Computed values

Sr3AlO4F (I4/mcm) was studied in the Bethe-Salpeter equation for an X-ray absorption spectrum (on r2SCAN's bands), where its Bethe–Salpeter F 1s photoabsorption cross section at the lowest-energy peak equals 2.25 Mb. Within the Bethe-Salpeter equation for an X-ray absorption spectrum (on r2SCAN's bands), SrHF₃ (No. 62) is found to have a Bethe–Salpeter F 1s photoabsorption cross section at the lowest-energy peak of 0.46 Mb. Within the Bethe-Salpeter equation for an X-ray absorption spectrum (on r2SCAN's bands), SnBaF₆ (No. 148) is found to have a Bethe–Salpeter F 1s photoabsorption cross section at the lowest-energy peak of 1.37 Mb. MgSrF₄ (No. 36) was studied in the Bethe-Salpeter equation for an X-ray absorption spectrum (on r2SCAN's bands) (remark: at one of F's 4 sites), where its Bethe–Salpeter F 1s photoabsorption cross section at the lowest-energy peak equals 1.50 Mb. BaAgSeF (P4/nmm) was studied in the Bethe-Salpeter equation for an X-ray absorption spectrum (on r2SCAN's bands), where its Bethe–Salpeter F 1s photoabsorption cross section at the lowest-energy peak equals 0.89 Mb. PdPbF₄ (No. 140) was studied in the Bethe-Salpeter equation for an X-ray absorption spectrum (on r2SCAN's bands), where its Bethe–Salpeter F 1s photoabsorption cross section at the lowest-energy peak equals 1.13 Mb. Within the Bethe-Salpeter equation for an X-ray absorption spectrum (on r2SCAN's bands), SeF6 (R-3) is found to have a Bethe–Salpeter F 1s photoabsorption cross section at the lowest-energy peak of 2.53 Mb. fluorite CdF₂ (No. 225) was studied in the Bethe-Salpeter equation for an X-ray absorption spectrum (on r2SCAN's bands), where its Bethe–Salpeter F 1s photoabsorption cross section at the lowest-energy peak equals 1.41 Mb.